crystal, symmetry, case, functional, remark, result
trigonal BaCa₂Br₆, "P3̄1m, no. 162", "neutral Va_Br, 27-atom supercell", DFT-r2SCAN, -, net magnetic moment of the simulation cell (spin only) 1 μ_B; maximum atom-resolved spin moment 0.072 μ_B
rhombohedral MgZn₄O₅, "R3m, no. 160", "N_O (site 4 of 5), 20% N substitution", MS2, doubtful, net magnetic moment of the simulation cell (spin only) 0.477 μ_B; maximum atom-resolved spin moment 0.321 μ_B
ferroelectric LiNbO3, R3c, "Rh substituting for Nb, 1 in 8", Hartree-Fock, -, net magnetic moment of the simulation cell (spin only) 2 μ_B; maximum atom-resolved spin moment 0.664 μ_B
tetragonal InGaAl₂N₄, "P4̄2c, no. 112", "neutral Va_Ga, 32-atom supercell", DFT-PBEsol, -, net magnetic moment of the simulation cell (spin only) 1 μ_B; maximum atom-resolved spin moment 0.184 μ_B
orthorhombic BaAl₂S₂Se₂, "Cccm, no. 66", "As_Se, 6.25% As substitution", DFT-PBEsol, -, net magnetic moment of the simulation cell (spin only) 1 μ_B; maximum atom-resolved spin moment 0.388 μ_B
ε-FeSi, P213, "Ge substituting for Fe, 1 in 16", BEEF-vdW, -, net magnetic moment of the simulation cell (spin only) 2 μ_B; maximum atom-resolved spin moment 0.499 μ_B
trigonal Cd₄Zn₄S₅Te₃, "P3m1, no. 156", "neutral Va_Zn (next to 3 S and 1 Te), 48-atom supercell", r²SCAN+D3(BJ), "doubtful: the moment doesn't fit the electron count, so bands are partly filled on this k-mesh", net magnetic moment of the simulation cell (spin only) 1.109 μ_B; maximum atom-resolved spin moment 0.162 μ_B
AgC2N2H4S, P-1, "neutral H vacancy (site 1 of 4), 60-atom cell", DFT-PBEsol, -, net magnetic moment of the simulation cell (spin only) 1 μ_B; maximum atom-resolved spin moment 0.207 μ_B
monoclinic Bi₂MnNiO₆, "P2₁/c, no. 14", "neutral Mn_Ni, 40-atom supercell", DFT-r2SCAN, -, net magnetic moment of the simulation cell (spin only) 23 μ_B; maximum atom-resolved spin moment 3.894 μ_B
trigonal In₄Ga₂Te₃Se₃, "P3m1, no. 156", "neutral Ga_Se (site 2 of 3), 36-atom supercell", r²SCAN+D3(BJ), -, net magnetic moment of the simulation cell (spin only) 1 μ_B; maximum atom-resolved spin moment 0.180 μ_B
rhombohedral Al₆C₃N₂, "R3̄m, no. 166", "P_C (4-fold site), 1 out of 12", GAM, doubtful, net magnetic moment of the simulation cell (spin only) 0.126 μ_B; maximum atom-resolved spin moment 0.004 μ_B
2H-barium nickel trioxide, -, "Mg_Ni, 1 out of 6", SOGGA, -, net magnetic moment of the simulation cell (spin only) 1.911 μ_B; maximum atom-resolved spin moment 0.201 μ_B
HP3-silicon(IV) sulfide, -, "Fe_Si, 1 out of 8", PBEsol+SOC, -, net magnetic moment of the simulation cell (spin only) 3.996 μ_B; maximum atom-resolved spin moment 2.915 μ_B; maximum absolute local orbital moment 0.030 μ_B
rhombohedral RbRuCl₆, "R3̄m, no. 166", "Br_Cl, 1 out of 24", AM05, -, net magnetic moment of the simulation cell (spin only) 0.000 μ_B; maximum atom-resolved spin moment 1.799 μ_B
orthorhombic MgZn₃O₄, "Pmc2₁, no. 26", "N_O (site 1 of 4), 6.25% N substitution", DFT-r2SCAN, -, net magnetic moment of the simulation cell (spin only) 1 μ_B; maximum atom-resolved spin moment 0.636 μ_B
Ag3InTiSe4, P-43m, "neutral Ag-on-Ti antisite, 36-atom cell", DFT-r2SCAN, -, net magnetic moment of the simulation cell (spin only) 3 μ_B; maximum atom-resolved spin moment 0.201 μ_B
InCrGaF6, C2, "neutral In interstitial, 27-atom cell", LDA+U, -, net magnetic moment of the simulation cell (spin only) 11 μ_B; maximum atom-resolved spin moment 3.755 μ_B
tetragonal silicon(IV) oxide (SiO₂), "I4̄2d, no. 122", "Ga_Si, 1 out of 16", DFT-r2SCAN, -, net magnetic moment of the simulation cell (spin only) 1 μ_B; maximum atom-resolved spin moment 0.127 μ_B
high-pressure δ-divanadium pentoxide, -, "Si_V, 1 out of 8", BLYP, -, net magnetic moment of the simulation cell (spin only) 1 μ_B; maximum atom-resolved spin moment 0.689 μ_B
hexagonal RbLiCrO₄, "P6₃, no. 173", "Pt_Li, 1 out of 6", vdW-DF2, -, net magnetic moment of the simulation cell (spin only) 1.002 μ_B; maximum atom-resolved spin moment 0.849 μ_B
ScBiFe2O6, Amm2, "neutral O vacancy (next to 2 Fe and 1 Sc), 30-atom cell", DFT (LDA), not the ground state, net magnetic moment of the simulation cell (spin only) 28 μ_B; maximum atom-resolved spin moment 3.854 μ_B
cubic Ag₃VSe₄, "P4̄3m, no. 215", "neutral vanadium antisite on the silver site, 32-atom supercell", MGGAC, -, net magnetic moment of the simulation cell (spin only) 3.988 μ_B; maximum atom-resolved spin moment 1.916 μ_B
CaGeP2O8, C2/c, "Bi substituting for Ge, 1 in 4", DFT-PBEsol, -, net magnetic moment of the simulation cell (spin only) 1 μ_B; maximum atom-resolved spin moment 0.143 μ_B
wurtzite cadmium(II) selenide, -, "Nb_Cd, 5.56% Nb substitution", GAM, "doubtful: the moment doesn't fit the electron count, so bands are partly filled on this k-mesh", net magnetic moment of the simulation cell (spin only) 2.002 μ_B; maximum atom-resolved spin moment 1.475 μ_B